DFT results

According to scalar-relativistic PBE0, an isolated system of one neutral neon atom and one neutral potassium atom (energy: CM frame, scattering: classical, potential: repulsive part, state: lowest found) (remark: not checked against measurements) has a momentum-transport cross section for collisions at 100 eV of 2.60 Å², a momentum-transport cross section for collisions at 300 eV of 1.38 Å², a momentum-transport cross section for collisions at 1000 eV of 0.642 Å² and a momentum-transport cross section for collisions at 3000 eV of 0.257 Å².
According to scalar-relativistic MP2, an isolated system of one neutral phosphorus atom and one neutral antimony atom (energy: CM frame, scattering: classical, potential: repulsive part, state: lowest found) (remark: not checked against measurements; less sure, as one determinant describes the pair poorly; the basis may hold a barely bound electron too tightly) has a momentum-transport cross section for collisions at 3000 eV of 0.616 Å².
According to scalar-relativistic CCSD(T), an isolated pair of neutral As and Au atoms (lowest electronic state found, classical scattering by the repulsive part of the potential, by centre-of-mass energy) (remark: not checked against measurements) has a momentum-transport cross section for collisions at 100 eV of 4.81 Å², a momentum-transport cross section for collisions at 300 eV of 3.18 Å², a momentum-transport cross section for collisions at 1000 eV of 1.80 Å² and a momentum-transport cross section for collisions at 3000 eV of 0.994 Å².
According to scalar-relativistic PBE0, an isolated system of one neutral tantalum atom and one neutral iridium atom (energy: CM frame, scattering: classical, potential: repulsive part, state: lowest found) (remark: not checked against measurements) has a momentum-transport cross section for collisions at 100 eV of 5.05 Å², a momentum-transport cross section for collisions at 300 eV of 3.50 Å², a momentum-transport cross section for collisions at 1000 eV of 2.15 Å² and a momentum-transport cross section for collisions at 3000 eV of 1.28 Å².
At the scalar-relativistic PBE0 level, an isolated system of one neutral manganese atom and one neutral cesium atom (energy: CM frame, scattering: classical, potential: repulsive part, state: lowest found) (remark: not checked against measurements) shows a momentum-transport cross section for collisions at 100 eV of 4.52 Å², a momentum-transport cross section for collisions at 300 eV of 2.81 Å², a momentum-transport cross section for collisions at 1000 eV of 1.51 Å² and a momentum-transport cross section for collisions at 3000 eV of 0.791 Å².
At the scalar-relativistic r2SCAN level, an isolated pair of neutral Li and Co atoms (lowest electronic state found, classical scattering by the repulsive part of the potential, by centre-of-mass energy) (remark: not checked against measurements) shows a momentum-transport cross section for collisions at 100 eV of 1.42 Å², a momentum-transport cross section for collisions at 300 eV of 0.724 Å², a momentum-transport cross section for collisions at 1000 eV of 0.298 Å² and a momentum-transport cross section for collisions at 3000 eV of 0.115 Å².
At the scalar-relativistic r2SCAN level, an isolated system of one neutral sodium atom and one neutral barium atom (energy: CM frame, scattering: classical, potential: repulsive part, state: lowest found) (remark: not checked against measurements) shows a momentum-transport cross section for collisions at 100 eV of 3.98 Å², a momentum-transport cross section for collisions at 300 eV of 2.25 Å², a momentum-transport cross section for collisions at 1000 eV of 1.13 Å² and a momentum-transport cross section for collisions at 3000 eV of 0.528 Å².
According to scalar-relativistic LDA, an isolated system of one neutral hafnium atom and one neutral gold atom (energy: CM frame, scattering: classical, potential: repulsive part, state: lowest found) (remark: not checked against measurements) has a momentum-transport cross section for collisions at 100 eV of 5.33 Å², a momentum-transport cross section for collisions at 300 eV of 3.59 Å², a momentum-transport cross section for collisions at 1000 eV of 2.18 Å² and a momentum-transport cross section for collisions at 3000 eV of 1.29 Å².